DFT results

a shorted capacitor of polar (Pca21) Hf0.5Zr0.5O2 (001) between RuAl(110) electrodes (8 cation planes thick, ordered alloy, CsCl-type RuAl strained to fit the film, abrupt single-domain model, polarization counted from cubic fluorite, with 1/2 N added for each outermost cation at its top interface, polarized toward the top interface, planes counted from the interface that the polarization points away from) was studied in r²SCAN+rVV10 (remark: not checked against measurements), where its Fermi-level density of states of cation layer 7 equals 0.0039 per eV per cation and its Fermi-level density of states of cation layer 8 equals 0.067 per eV per cation.
Within r²SCAN+rVV10, a shorted MIM capacitor with a wurtzite Al₀.₆₇Sc₀.₃₃N(0001) dielectric and Mo(110) electrodes (8 cation planes thick, ordered alloy with zigzag chains of the rarer cation, bcc Mo strained to fit the film, abrupt single-domain model, polarized from bottom to top, with one N vacancy in the layer of cation plane 2 from the bottom, one per 83 Å², neutral cell, planes counted from the interface that the polarization points away from) (remark: not checked against measurements) is found to have a Fermi-level density of states of cation layer 7 of 0.012 per eV per cation and a Fermi-level density of states of cation layer 8 of 0.056 per eV per cation.
Within r²SCAN+rVV10, (001)-oriented polar orthorhombic Hf₀.₅Zr₀.₅O₂ (space group Pca2_1) between short-circuited (110)-oriented molybdenum electrodes (8 cation planes thick, ordered alloy, bcc Mo strained to fit the film, abrupt single-domain model, polarization counted from cubic fluorite, with W in place of the metal of the electrode's first plane at its top interface, polarized away from the top interface, planes counted from the interface that the polarization points away from) (remark: not checked against measurements) is found to have a Fermi-level density of states of cation layer 7 of 0.0082 per eV per cation and a Fermi-level density of states of cation layer 8 of 0.15 per eV per cation.
Within r²SCAN+rVV10, wurtzite Al₀.₈₆Sc₀.₁₄N(0001) sandwiched between short-circuited Co(0001) electrodes (8 cation planes thick, ordered alloy with zigzag chains of the rarer cation, hcp Co strained to fit the film, abrupt single-domain model, planes counted from the interface that the polarization points away from) (remark: not checked against measurements; an electrode reconstructed) is found to have a Fermi-level density of states of cation layer 7 of 0.0053 per eV per cation and a Fermi-level density of states of cation layer 8 of 0.024 per eV per cation.
a shorted capacitor of wurtzite Ga0.67Sc0.33N (0001) between W(110) electrodes (8 cation planes thick, ordered alloy with zigzag chains of the rarer cation, bcc W strained to fit the film, single domain, planes counted from the interface that the polarization points away from) was studied in r²SCAN+rVV10 (remark: not checked against measurements; an interface reacted), where its Fermi-level density of states of cation layer 7 equals 0.014 per eV per cation and its Fermi-level density of states of cation layer 8 equals 0.069 per eV per cation.
a shorted metal-ferroelectric-metal structure of Pca2_1 Hf₀.₅Zr₀.₅O₂(001) with Ti-terminated TiN(111) as top and bottom electrodes (8 cation planes thick, ordered alloy, rock-salt TiN strained to fit the film, abrupt single-domain model, polarization counted from cubic fluorite, with Nb in place of the metal of the electrode's first plane at its top interface, polarized toward the top interface, planes counted from the interface that the polarization points away from) was studied in r²SCAN+rVV10 (remark: not checked against measurements), where its Fermi-level density of states of cation layer 7 equals 0.0053 per eV per cation and its Fermi-level density of states of cation layer 8 equals 0.11 per eV per cation.
Within r²SCAN+rVV10, a shorted MIM capacitor with a wurtzite Al₀.₆₇Sc₀.₃₃N(0001) dielectric and Al(111) electrodes (8 cation planes thick, ordered alloy with zigzag chains of the rarer cation, fcc Al strained to fit the film, abrupt single-domain model, polarized from bottom to top, with one N vacancy in the layer of cation plane 7 from the bottom, one per 55 Å², neutral cell, planes counted from the interface that the polarization points away from) (remark: not checked against measurements; an electrode reconstructed) is found to have a Fermi-level density of states of cation layer 7 of 0.011 per eV per cation and a Fermi-level density of states of cation layer 8 of 0.064 per eV per cation.
Within r²SCAN+rVV10, a shorted capacitor of wurtzite Al0.67Sc0.33N (0001) between Pt(111) electrodes (8 cation planes thick, ordered alloy with zigzag chains of the rarer cation, fcc Pt strained to fit the film, abrupt single-domain model, polarized from bottom to top, with one N vacancy in the layer of cation plane 7 from the bottom, one per 55 Å², neutral cell, planes counted from the interface that the polarization points away from) (remark: not checked against measurements) is found to have a Fermi-level density of states of cation layer 7 of 0.0078 per eV per cation and a Fermi-level density of states of cation layer 8 of 0.018 per eV per cation.
Within r²SCAN+rVV10, a shorted capacitor of polar (Pca21) Hf0.5Zr0.5O2 (001) between O-ended IrO2(100) electrodes (8 cation planes thick, ordered alloy, rutile IrO2 strained to fit the film, abrupt single-domain model, polarization counted from cubic fluorite, with 1/2 O added for each outermost cation at its top interface, polarized toward the top interface, planes counted from the interface that the polarization points away from) (remark: not checked against measurements; an electrode reconstructed) is found to have a Fermi-level density of states of cation layer 7 of 0.0038 per eV per cation and a Fermi-level density of states of cation layer 8 of 0.042 per eV per cation.
Within r²SCAN+rVV10, a shorted MIM capacitor with a wurtzite Al₀.₆₇Sc₀.₃₃N(0001) dielectric and Ir(111) electrodes (8 cation planes thick, ordered alloy with zigzag chains of the rarer cation, fcc Ir strained to fit the film, abrupt single-domain model, polarized from bottom to top, with one N vacancy in the outermost layer at the bottom interface, one per 55 Å², neutral cell, planes counted from the interface that the polarization points away from) (remark: not checked against measurements) is found to have a Fermi-level density of states of cation layer 7 of 0.0083 per eV per cation and a Fermi-level density of states of cation layer 8 of 0.029 per eV per cation.
Within r²SCAN+rVV10, a tetragonal P4mm PbZr₀.₅Ti₀.₅O₃(001) ferroelectric capacitor with Ni(001) electrodes under short-circuit boundary conditions (17 cation planes thick, ending in PbO, ordered alloy, fcc Ni strained to fit the film, single domain, planes counted from the interface that the polarization points away from) (remark: not checked against measurements; an interface reacted) is found to have a Fermi-level density of states of cation layer 7 of 7.1e-06 per eV per cation, a Fermi-level density of states of cation layer 8 of 7.1e-07 per eV per cation, a Fermi-level density of states of cation layer 9 of 9.5e-07 per eV per cation, a Fermi-level density of states of cation layer 10 of 1e-06 per eV per cation, a Fermi-level density of states of cation layer 11 of 5.7e-06 per eV per cation and a Fermi-level density of states of cation layer 12 of 2.3e-05 per eV per cation.